DFT results

When Ga<sub>2</sub>AlP<sub>2</sub>As (space group I4/mmm, no. 139) (on the lattice of In2AlP2As) is calculated with PET-OMAD-S (machine-learned potential), the elastic constant C11 is 78.95 GPa, the elastic constant C12 is 40.30 GPa, the elastic constant C13 is 21.07 GPa, the elastic constant C33 is 99.17 GPa and the elastic constant C44 is -1.29 GPa. When zinc ferrite (space group Imma, no. 74) is calculated with DFT-HSE06, the computed band gap is 2.69 eV. Measurements on ZnFe2O4 (Fd-3m) find an optical gap of 1.9 eV. When CaMnF<sub>6</sub> (space group Fm-3m, no. 225) is calculated with WC+U, the largest spin moment on one atom is 2.663 μB. When GaAl<sub>2</sub>B<sub>2</sub>Sb<sub>5</sub> (space group R3m, no. 160) (at 6 GPa) is calculated with DFT-r2SCAN, the volume is 22.9 Å³ per atom. We ran HSE06+D3(BJ) on RuBi<sub>4</sub>Br<sub>2</sub> (space group I4/m, no. 87) (+1% biaxial strain in the (110) plane) (remark: doubtful: the cells may differ in a second way, such as a distortion that only some of them made, so their differences needn't come from the stated change) and found that its computed band gap is 1.10 eV. We ran TASK on LaSeO (space group Cmce, no. 64) and found that its mean electron effective mass is 0.51 electron masses. When MgIn2HfO6 (space group R-3) is calculated with DFT-r2SCAN, the computed smallest direct gap is 3.251 eV. When HfSn4S4Se6 (space group P3m1) (+2% biaxial strain in the (0001) plane) is calculated with evGW@r2SCAN, the computed band gap is 1.58 eV.